B3 magnesium monosulfide was studied in SOGGA11, where its static dielectric constant ε0 equals 7. As measured, MgS (rock salt, Fm-3m) has a static permittivity of 11. Bi4O7 (space group P-1, #2) was studied in DFT-r2SCAN, where its static dielectric constant ε0 equals 35.